First-principles data

| crystal | space group | system | method | remark | axial hyperfine parameter b of ⁹¹Zr (defined by A∥ = a + 2b) [MHz] |
|---|---|---|---|---|---|
| monoclinic zirconium(IV) oxide | P21/c, monoclinic | nearest-neighbor N_O–Ga_Zr pair, charge +3, spin 1/2, on the O site with 3 Zr at a mean 2.09 Å, about C1 symmetry, nucleus: Zr with 6 O at 2.00 to 2.29 Å and 1 N at 2.79 Å, 2.79 Å from the atom with the most spin | r²SCAN on HSE06 geometries | the isotropic part lacks core polarization; in a test radical the isotropic part was over 25% off the all-electron value | -2.13 |
| HfZrO4 | Pc | Sc on Hf's site next to Si on Hf's site, polar orthorhombic phase, Hf and Zr in alternate (001) planes, charge 0, spin 1/2, about C1 symmetry, nucleus: Zr with 7 O at 2.01 to 2.50 Å, 2.5 Å from the atom with the most spin | DD-PBE0 on HSE06 geometries | a lower, rearranged state exists; the isotropic part lacks core polarization | -0.37 |